Computed values

C on O's site next to a vacancy of O in α-quartz SiO2 in P3221 (net spin 1 μB at charge +1 and 2 μB at charge 0) was studied in r²SCAN (remark: the spin is unsure; a lower electronic state was found; the carrier changes its orbital on the way; one vibration describes it poorly; such barriers missed their lab check, and real ones can be far lower), where its classical capture barrier from the configuration-coordinate curves (hole capture at charge 0) equals 0.15 eV and its Marcus capture barrier (hole capture at charge 0) equals 0.01 eV.
gaseous BCl(NEt2) (name: chloro(diethylamido)boron) was studied in binary-encounter-Bethe (BEB) theory on G0W0 levels//ωB97X-D3(BJ) (remark: not checked against measurements), where its total electron-impact ionization cross section at 10 eV equals 0.275 Å², its total electron-impact ionization cross section at 12 eV equals 0.763 Å², its total electron-impact ionization cross section at 15 eV equals 2.55 Å², its total electron-impact ionization cross section at 20 eV equals 6.87 Å², its total electron-impact ionization cross section at 30 eV equals 13.2 Å² and its total electron-impact ionization cross section at 50 eV equals 18.2 Å².